Calculated properties

- trigonal CaAlIrO$_{6}$ (P$\bar{3}$1c): DFT-r2SCAN minimum aluminum–oxygen bond distance d$_{min}$ 1.89 angstrom, minimum iridium–oxygen bond distance d$_{min}$ 1.90 angstrom, minimum calcium–oxygen bond distance d$_{min}$ 2.36 angstrom
- trigonal PbCdMnCl$_{6}$ (P$\bar{3}$1c): r2SCAN+U+rVV10 minimum manganese–chlorine bond distance d$_{min}$ 2.54 angstrom, minimum cadmium–chlorine bond distance d$_{min}$ 2.62 angstrom, minimum lead–chlorine bond distance d$_{min}$ 2.89 angstrom